At the r2SCAN+rVV10 level, the reaction Sn-O + H2O → Sn-OH + H-O of one molecule with one Sn-O bond in amorphous SnO2 (at one 2.05 Å bond picked as typical, with the attacked Sn bonded to 6 O, and the leaving O to 3 Sn at angles of 102° and 130° to the bond, with the molecule beside it, before it reacts) (remark: a learned potential made the glass; other bonds change too) shows a net atomic charge on the attacked Sn (Bader) of 2.53 e, a Bader charge of the leaving oxygen of -1.29 e, a Bader charge on the O atom of the molecule of -1.35 e and an atoms-in-molecules (AIM) net charge of the transferred hydrogen of 0.67 e.